Simulation summary

At the PET-OMat-S (machine-learned potential) level, Mn2Fe9Co (P-6m2) shows a formation energy of 0.05 eV/atom.

According to BEEF-vdW, TaMnNi2 (I4/mmm) has a volume per atom of 12.9 A^3/atom.